Computed values

compound & space group & case & method & remark & isotropic ⁶⁷Zn hyperfine coupling a [MHz] & axial ⁶⁷Zn hyperfine coupling b (A∥ = a + 2b) [MHz] \\
\hline
wurtzite zinc oxide & P6$_3$mc & Ag incorporated on the Zn sublattice (AgZn), charge +1, spin 1, about Cs symmetry, nucleus: Zn with 4 O at 1.95 to 2.02 Å, 3.42 Å from the atom with the most spin, mean of 3 alike & DD-PBE0 on HSE06 geometries & the isotropic part lacks core polarization & -4.92 & -0.51 \\
IGZO & P2/m & S incorporated on the O sublattice (SO), Ga and Zn ordered in rows, charge +1, spin 1/2, on the O site with 2 Ga and 2 Zn at a mean 2.03 Å, about Cs symmetry, nucleus: Zn with 4 O at 1.91 to 2.02 Å and 1 S at 2.46 Å, 2.46 Å from the atom with the most spin & PBEsol on HSE06 geometries & this charge is never the stable one; the isotropic part lacks core polarization & -15.5 & 6.64 \\